Calculated properties

* NiCu<sub>3</sub>In<sub>2</sub> [P-3m1, #164], +2.4% biaxial strain in the (10-10) plane: HSE06 hybrid DFT average volume per atom 14.9 Å³/atom